DFT results

Compound & Case & Method & Remark & Result \\
\hline
hydroxylated monoclinic ZrO2(001), with 7.5 bridging OH per nm² & reaction O-Hf(NMe2)3* + H2O → O-Hf(NMe2)2(OH)* + HNMe2 (co-reactant's ligand exchange; following O-H* + Hf(NMe2)4 → O-Hf(NMe2)3* + HNMe2; the grafted Hf is bonded to two O and one OH of the surface), 1.07 nm² cell & rev-vdW-DF2//r2SCAN+rVV10 & r2SCAN+rVV10 missed its lab check on barriers; the path ends above the lowest product, and the step's own rise may be far lower & overall energy barrier including desorption (largest rise from any state to a later one) 0.94 eV \\
amorphous HfO₂ with 6.7×10¹⁴ OH/cm² & reaction O-H* + Zr(NMe2)4 → O-Zr(NMe2)3* + HNMe2 (first ligand exchange), 1.19 nm² surface cell & ωB97M-V//r2SCAN+rVV10 & r2SCAN+rVV10 missed its lab check on barriers; no saddle was found; one patch of a glass that a learned potential made; the barrier from the intact adsorbed state is unknown & overall energy barrier including desorption (largest rise from any state to a later one) 0.88 eV \\
β-ZrF₄ (100) surface & ligand transfer F* + Hhfac → hfac* + HF, which hands hfac to a top Zr atom (originally bonded to 6 F), 1.54 nm² surface cell & r2SCAN+rVV10 & this method missed its lab check on barriers; a more strongly bound state lies off this path & overall barrier including desorption (largest rise from any state to a later one) 0.81 eV \\
GaF₃(01-12), fivefold site & ligand transfer F* + SiCl3(CH3) → Cl* + SiFCl2(CH3), which hands Cl to a top Ga atom (originally bonded to 5 F), 2.01 nm² surface cell & HSE06-D3(BJ)//r2SCAN+rVV10 & r2SCAN+rVV10 missed its lab check on barriers; a more strongly bound state lies off this path; the ligand ends on another atom & overall barrier including desorption (largest rise from any state to a later one) 0.52 eV \\
outward N diffusion at W(110) & N coverage 10.5 atoms/nm² (6 per cell), most weakly bound atom moving from its most stable subsurface site (depth ≤ 2.15 Å) to its most stable surface site, the rest staying adsorbed & RPBE on rescaled rev-vdW-DF2 geometries & not checked against measurements; the saddle leads to a state with another adatom moved & overall energy barrier without zero-point correction 1.14 eV \\
outward O diffusion at Ti₅Si₃(0001) (Si/Ti termination) & 2.1 O atoms/nm², from the most stable subsurface site within 2.15 Å of the surface to the most stable surface site & BEEF-vdW on rescaled rev-vdW-DF2 geometries & not checked against measurements & overall energy barrier without zero-point correction 1.41 eV \\
hydroxylated β-Ga₂O₃(010) with 5.8 terminal and 5.8 bridging OH per nm² & etch step *Ga + *OH + HI(g) → *Ga-I + H2O(g) (HI turning OH into H2O), 1.37 nm² surface cell & r2SCAN+rVV10 & not checked against measurements; a barrierless path may exist; a better way to the gas may need less; a higher saddle may lie on the way; the saddle covers only a later part of the step & overall energy barrier (largest increase from any state to a subsequent one, including desorption) 1.41 eV \\
Ru(10-10) bearing 1.1 terrace F per nm² & etch step *RuO + *F → RuOF(g) (the Ru is an adatom, and takes F from the terrace), 0.92 nm² surface cell & rev-vdW-DF2//r2SCAN+rVV10 & not checked against measurements; its electronic state is in doubt; r2SCAN+rVV10's magnetism here may be an artefact; the open-shell product is less sure & overall barrier including desorption (largest rise from any state to a later one) 6.00 eV \\
migration of the P atom deeper into Mo₃Si at its Si-terminated (110) surface & P coverage 1.5 atoms/nm², from the most stable surface site to the most stable subsurface site up to 2.15 Å deep & r2SCAN+rVV10 on rescaled rev-vdW-DF2 geometries & not checked against measurements; the saddle leads to a state with a displaced host atom & overall energy barrier without zero-point correction 3.33 eV \\
O in-diffusion at Co/Si-terminated CoSi₂(110) & weakest-bound of 8 O adatoms per supercell (9.9 atoms/nm²), from its preferred subsurface site in the top 2.15 Å to its preferred site 2.15 to 4.3 Å below the surface, others still adsorbed & rev-vdW-DF2 & not checked against measurements; metastable, as a structure with a displaced host atom lies lower & overall energy barrier without zero-point correction 2.04 eV; ZPE correction to Ea -0.04 eV; preexponential factor A at 300 °C 8e+12 s⁻¹ \\
migration of the S atom deeper into IrSi at its Si-terminated (011) surface & axes b < a < c, 1.3 S atoms/nm², from its most stable site on the surface to that up to 2.15 Å deep & RPBE on rescaled rev-vdW-DF2 geometries & not checked against measurements; a whole plane shifted sideways, so it may depend on the slab's size; a lower route may have been missed; the saddle leads to a state with a displaced host atom & overall energy barrier without zero-point correction 4.28 eV \\
α-cristobalite SiO₂(101) with 4.9 × 10¹⁴ NH₂ cm⁻² & etch step (*O)3Si(NH2) + HF(g) + HF(g) → (*O)2SiF(NH2) + *OH + HF(g) (HF breaking the Si-O back bond, with a second HF as the proton's relay), 1.63 nm² surface cell & rev-vdW-DF2//r2SCAN+rVV10 & r2SCAN+rVV10 missed its lab check on barriers; a better way to the gas may need less; a higher saddle may lie on the way; the surface is metastable, as it has a lower form & overall energy barrier (largest increase from any state to a subsequent one, including desorption) 1.89 eV \\
(0001) face of β-Si₃N₄ bearing 6.0 NH₂ and 6.0 NH per 100 Å² & reaction N-H* + TiCp(NMe2)3 → N-Ti(C5H5)(NMe2)2* + HNMe2 (first ligand exchange), 1.50 nm² supercell & rev-vdW-DF2//r2SCAN+rVV10 & r2SCAN+rVV10 missed its lab check on barriers; includes a rearrangement after desorption & overall energy barrier including desorption (largest rise from any state to a subsequent one) 1.51 eV \\
hydroxylated α-Al2O3(0001), with 15.3 bridging OH per nm² & reaction O-H* + Ta(NtBu)(NMe2)3 → O-Ta(NtBu)(NMe2)2* + HNMe2 (first ligand exchange), 1.37 nm² cell & HSE06-D3(BJ)//r2SCAN+rVV10 & r2SCAN+rVV10 missed its lab check on barriers; a lower path may exist; includes a rearrangement after desorption & overall energy barrier including desorption (largest rise from any state to a subsequent one) 0.80 eV \\
β-PbF₂ (111) surface & ligand transfer F* + SiHCl(CH3)2 → Cl* + SiHF(CH3)2, which hands Cl to a top Pb atom (originally bonded to 7 F), 1.35 nm² surface cell & HSE06-D3(BJ)//r2SCAN+rVV10 & r2SCAN+rVV10 missed its lab check on barriers; a more strongly bound state lies off this path & overall barrier including desorption (largest rise from any state to a later one) 0.63 eV \\
δ-ZnCl₂ cut to expose its (100) plane & ligand transfer Cl* + Hacac → acac* + HCl, which hands acac to a top Zn atom (originally bonded to 4 Cl), 1.82 nm² surface cell & r2SCAN+rVV10 & this method missed its lab check on barriers; a lower path may exist; the product has a lower form & overall barrier including desorption (largest rise from any state to a later one) 1.57 eV \\
outward diffusion of C at the TiN(100) surface & 1.4 C atoms/nm², from its most stable site up to 2.15 Å deep to that on the surface & r2SCAN+rVV10 on rescaled rev-vdW-DF2 geometries & not checked against measurements; a host atom moved far off its site & overall energy barrier without zero-point correction 1.26 eV \\
Si(100)(2×1) with two Cl atoms per dimer (one on each Si) & etch step (*Si)2(*SiCl)SnCl → the surface without it + SnCl2(g) (SnCl2 leaving, with its neighbour's Cl; Sn in place of the reacting Si atom), 1.18 nm² surface cell & RPBE//r2SCAN+rVV10 & r2SCAN+rVV10 missed its lab check on barriers; for the first to leave a perfect terrace; other bonds change too; the saddle may be that of another motion & overall energy barrier (largest increase from any state to a subsequent one, including desorption) 3.34 eV \\
amorphous InGaZnO₄ slab with an areal density of 6.9 OH per nm² & etch step *Zn + *OH + HF(g) → *Zn-F + H2O(g) (HF turning OH into H2O, with its F going to Zn), 1.16 nm² surface cell & RPBE//r2SCAN+rVV10 & not checked against measurements; a better way to the gas may need less; one patch of a glass that a learned potential made; the saddle covers only part of the step; the surface is metastable, as it has a lower form & overall barrier including desorption (largest rise from any state to a later one) 0.95 eV \\
LiF(100) & ligand transfer F* + Ti(NMe2)4 → NMe2* + TiF(NMe2)3, which hands NMe2 to a top Li atom (originally bonded to 5 F), 1.18 nm² surface cell & HSE06-D3(BJ)//r2SCAN+rVV10 & r2SCAN+rVV10 missed its lab check on barriers; a higher saddle may lie on the way; a lower path may exist; the saddle may be that of another motion & overall barrier including desorption (largest rise from any state to a later one) 2.54 eV \\
inward migration of atomic hydrogen at the (111) surface of molybdenum & weakest-bound of 8 H adatoms per supercell (15.5 atoms/nm²), from its preferred subsurface site in the top 2.15 Å to its preferred site 2.15 to 4.3 Å below the surface, others still adsorbed & rev-vdW-DF2 & not checked against measurements; the saddle leads to a state with another adatom moved & overall energy barrier without zero-point correction 0.32 eV; ZPE correction to Ea -0.01 eV; preexponential factor A at 300 °C 1e+13 s⁻¹ \\
outward diffusion of H at the Si-terminated hexagonal MoSi2(10-11) surface & the most weakly bound atom of an adsorbed layer of 9.8 H atoms/nm² (7 per cell), with the others left on the surface, from its most stable site 2.15 to 4.3 Å deep to that up to 2.15 Å deep & BEEF-vdW on rescaled rev-vdW-DF2 geometries & not checked against measurements & overall energy barrier without zero-point correction 0.39 eV \\
inward migration of atomic oxygen at the (111) surface of platinum & weakest-bound atom of a 4.2 atoms/nm² O adlayer (2 per supercell), from its preferred adsorption site to its preferred subsurface site in the top 2.15 Å, others still adsorbed & rev-vdW-DF2 & not checked against measurements & overall energy barrier without zero-point correction 1.54 eV; ZPE correction to Ea 0 eV; preexponential factor A at 300 °C 4.9e+12 s⁻¹ \\
ScF₃(100), fivefold site & ligand transfer F* + HCOOH → HCOO* + HF, which hands HCOO to a top Sc atom (originally bonded to 5 F), 1.62 nm² surface cell & rev-vdW-DF2//r2SCAN+rVV10 & r2SCAN+rVV10 missed its lab check on barriers; a lower path may exist; the product has a lower form & overall barrier including desorption (largest rise from any state to a later one) 1.70 eV \\